Computed values

Task: estimate the r²SCAN result for WCuBa₂O₆ (I4/mmm, #139) (absolute temperature 600 K).
Answer: cutoff frequency for 50% of the phonon heat transport 71 cm⁻¹ and cutoff frequency for 90% of the phonon heat transport 336 cm⁻¹

Q: What does r²SCAN give for GaRb₃O₃ (C2/m, #12) (absolute temperature 300 K)?
A: The cutoff frequency for 50% of the phonon heat transport is 38 cm⁻¹ and the cutoff frequency for 90% of the phonon heat transport is 298 cm⁻¹.

Task: estimate the r2SCAN+rVV10 result for Mg2ZnBi2 (Ibam) (at 300 K).
Answer: cutoff frequency for 50% of the phonon heat transport 24 cm⁻¹ and cutoff frequency for 90% of the phonon heat transport 54 cm⁻¹

Q: What does r2SCAN+U give for FeZnSi₂O₆ (C2/c, #15) (absolute temperature 600 K)?
A: The cutoff frequency for 50% of the phonon heat transport is 73 cm⁻¹ and the cutoff frequency for 90% of the phonon heat transport is 517 cm⁻¹.

Q: What does r2SCAN+U give for LiBaMnO3 (Cmcm) (at 300 K)?
A: The cutoff frequency for 50% of the phonon heat transport is 70 cm⁻¹ and the cutoff frequency for 90% of the phonon heat transport is 289 cm⁻¹.

Task: estimate the r²SCAN result for gallium tantalate (Pnc2, #30) (absolute temperature 300 K).
Answer: cutoff frequency for 50% of the phonon heat transport 65 cm⁻¹ and cutoff frequency for 90% of the phonon heat transport 267 cm⁻¹

Task: estimate the r2SCAN+rVV10 result for Zr₆FeCl₁₄ (Cmce, #64) (absolute temperature 600 K).
Answer: cutoff frequency for 50% of the phonon heat transport 27 cm⁻¹ and cutoff frequency for 90% of the phonon heat transport 58 cm⁻¹

Q: What does r2SCAN+rVV10 give for Bi₂TeSe₂ (R3m, #160) (absolute temperature 300 K)?
A: The cutoff frequency for 50% of the phonon heat transport is 26 cm⁻¹ and the cutoff frequency for 90% of the phonon heat transport is 85 cm⁻¹.

Q: What does r²SCAN give for Ag3Ga2AlSe6 (I-4) (at 300 K)?
A: The cutoff frequency for 50% of the phonon heat transport is 29 cm⁻¹ and the cutoff frequency for 90% of the phonon heat transport is 96 cm⁻¹.

Task: estimate the r²SCAN result for thulium niobate (C2/c, #15) (absolute temperature 300 K).
Answer: cutoff frequency for 50% of the phonon heat transport 68 cm⁻¹ and cutoff frequency for 90% of the phonon heat transport 297 cm⁻¹

Q: What does r²SCAN give for MoZnN₂ (P6₃/mmc, #194) (absolute temperature 300 K)?
A: The cutoff frequency for 50% of the phonon heat transport is 164 cm⁻¹ and the cutoff frequency for 90% of the phonon heat transport is 294 cm⁻¹.

Task: estimate the r²SCAN result for sodium hexafluoroplatinate (P321, #150) (absolute temperature 300 K).
Answer: cutoff frequency for 50% of the phonon heat transport 26 cm⁻¹ and cutoff frequency for 90% of the phonon heat transport 52 cm⁻¹

Task: estimate the r2SCAN+rVV10 result for In₂BiSe₄ (P4/nnc, #126) (absolute temperature 300 K).
Answer: cutoff frequency for 50% of the phonon heat transport 23 cm⁻¹ and cutoff frequency for 90% of the phonon heat transport 78 cm⁻¹

Task: estimate the r²SCAN result for iridium diphosphide (P2₁/c, #14) (absolute temperature 600 K).
Answer: cutoff frequency for 50% of the phonon heat transport 83 cm⁻¹ and cutoff frequency for 90% of the phonon heat transport 138 cm⁻¹

Q: What does r2SCAN+rVV10 give for BiSiTe₃ (R3̄, #148) (absolute temperature 600 K)?
A: The cutoff frequency for 50% of the phonon heat transport is 24 cm⁻¹ and the cutoff frequency for 90% of the phonon heat transport is 58 cm⁻¹.

Task: estimate the r2SCAN+rVV10 result for MgCd2ZnTe4 (I-4) (at 300 K).
Answer: cutoff frequency for 50% of the phonon heat transport 23 cm⁻¹ and cutoff frequency for 90% of the phonon heat transport 58 cm⁻¹

Task: estimate the r²SCAN result for zinc sulfide (P3m1, #156) (absolute temperature 300 K).
Answer: cutoff frequency for 50% of the phonon heat transport 54 cm⁻¹ and cutoff frequency for 90% of the phonon heat transport 103 cm⁻¹

Task: estimate the r2SCAN+U result for MoScO₄ (Pbcn, #60) (absolute temperature 600 K).
Answer: cutoff frequency for 50% of the phonon heat transport 79 cm⁻¹ and cutoff frequency for 90% of the phonon heat transport 222 cm⁻¹

Task: estimate the r2SCAN+rVV10 result for Ag2InAlSe4 (I-4) (at 300 K).
Answer: cutoff frequency for 50% of the phonon heat transport 32 cm⁻¹ and cutoff frequency for 90% of the phonon heat transport 89 cm⁻¹

Task: estimate the r²SCAN result for ordered CdGe₀.₅Si₀.₅P₂ (I4̄, #82) (absolute temperature 600 K).
Answer: cutoff frequency for 50% of the phonon heat transport 34 cm⁻¹ and cutoff frequency for 90% of the phonon heat transport 74 cm⁻¹

Task: estimate the r²SCAN result for ordered AlAs₀.₅P₀.₅ (I4̄2d, #122) (absolute temperature 300 K).
Answer: cutoff frequency for 50% of the phonon heat transport 64 cm⁻¹ and cutoff frequency for 90% of the phonon heat transport 145 cm⁻¹

Task: estimate the r²SCAN result for ZrP₂S₆ (P4₂/m, #84) (absolute temperature 600 K).
Answer: cutoff frequency for 50% of the phonon heat transport 35 cm⁻¹ and cutoff frequency for 90% of the phonon heat transport 104 cm⁻¹

Task: estimate the r²SCAN result for orthorhombic TiNd₂O₅ (absolute temperature 600 K).
Answer: cutoff frequency for 50% of the phonon heat transport 52 cm⁻¹ and cutoff frequency for 90% of the phonon heat transport 211 cm⁻¹

Task: estimate the r²SCAN result for ZrZnMgO₄ (Imma, #74) (absolute temperature 300 K).
Answer: cutoff frequency for 50% of the phonon heat transport 67 cm⁻¹ and cutoff frequency for 90% of the phonon heat transport 199 cm⁻¹